DFT results

According to DD-r²SCANH+SOC, Cs₄RbCuO₂Se (P4/mmm, No. 123) has a calculated band gap of 3.27 eV.

At the DFT-PBEsol level, NiPt₅Fe₂ (I4/mmm, No. 139) (under biaxial strain of -1.2% in the (001) plane) shows a calculated band gap of 0.00 eV.

At the DFT-PBEsol level, Hf3TaRh2 (P4/mmm) shows a calculated band gap of 0.00 eV.

According to DFT-HSE06, WCu₅ (R32, No. 155) has a calculated band gap of 0.00 eV.

According to SCC-DFTB (tight binding), carbon (Fd3̄m, No. 227) (+2.4% axial strain in the [111] direction) has a calculated band gap of 6.22 eV. In experiments on unstrained C (diamond, Fd-3m), the band gap is 5.5 eV (298 K).

At the sX-LDA level, Ag2In2STe3 (C2) (at 1.5 GPa) shows a calculated band gap of 0.99 eV.

According to DD-PBE0, carbon dioxide (C2, No. 5) has a calculated band gap of 12.27 eV.

According to evGW0@r²SCAN, MoSTe (R3m, No. 160) (under biaxial strain of -1% in the (0001) plane) has a calculated band gap of 0.93 eV.

According to OFR2, Au₂HgGeTe₄ (I4̄2m, No. 121) (-1% axial strain in the [100] direction) has a calculated band gap of 0.00 eV.

At the vdW-DF3-opt2 level, KSr₂O₆I (R3̄, No. 148) shows a calculated band gap of 2.79 eV.

According to DFT-HSE06, SrAg₂SiTe₄ (I222, No. 23) has a calculated band gap of 0.31 eV.

According to DFT-PBEsol, AgCuF₆ (R3̄, No. 148) (+2.4% biaxial strain parallel to (112̄0), zero out-of-plane strain) (remark: doubtful: two programs disagree under PBEsol) has a calculated band gap of 0.04 eV.